Simulation summary

Q: What does r2SCAN give for SrMoF6 (Fm-3m) (remark: doubtful: the average over energy may be far from the value at the Fermi level itself, and can even change the other way)?
A: The mean density of states in a window of roughly ±0.4 eV centred on E_F is 0.519 states/eV per atom.

Q: What does PBEsol give for Na substituting for Ta in M-type GdTaO4 (C2/c) (1 in 4)?
A: The net magnetic moment of the simulation cell (spin only) is 24 Bohr magnetons and the largest on-site spin moment is 6.811 Bohr magnetons.

Q: What does MACE-MPA-0 (machine-learned potential) give for a Pb atom occupying an Ag lattice site in PtAgCu5Al (R3m) (substitution level 1/4)?
A: The substitutional energy is 0.53 eV.

Task: estimate the HSE06 result for YAlN2 (Pna21).
Answer: E_form -1.49 eV atom⁻¹

Q: What does PBEsol give for MgPd3Au3(10-10) (P63/m) (slab thickness = 12.8 Å)?
A: The theoretical band-gap energy is 0.00 eV.

Q: What does PBEsol give for a Ti atom occupying a Hf lattice site (12-fold site) in a sheet of HfSTe (substitution level 1/12)?
A: The E_vac − E_F is 5.05 eV.

Task: estimate the PBEsol result for a neutral Si vacancy (site 2 of 7) in SnSi7C2 (Cm) (30-atom cell).
Answer: mean density of states in a window of roughly ±0.4 eV centred on E_F 0.157 states/eV per atom

Q: What does r²SCAN+SOC give for a neutral In monovacancy (6-fold site) in CaMg6In4 (P-6m2) (pure-element reservoirs, 33-atom supercell) (remark: doubtful: it includes the strain energy of another functional's geometry)?
A: The formation energy is 0.99 eV.

Q: What does HSE06 give for CoGa2 (Fddd)?
A: The mean density of states in a window of roughly ±0.4 eV centred on E_F is 0.346 states/eV per atom.

Q: What does MACE-MPA-0 (machine-learned potential) give for RhNiCuZn (F-43m) (remark: without LO-TO splitting)?
A: The top zone-centre optical mode is 214 cm⁻¹.

Task: estimate the r2SCAN result for a neutral Ru-on-Ir antisite defect in Mo5RuIrAl (Pmm2) (32 atoms/cell).
Answer: average displacement of first-nearest-neighbor atoms away from the defect site -0.005 Å and max. displacement of host atoms 0.010 Å

Q: What does r2SCAN give for the (10-10) surface of Cs2ScCoBr6 (P-3m1) (13.1 Å film)?
A: The VBM depth below vacuum is 3.54 eV.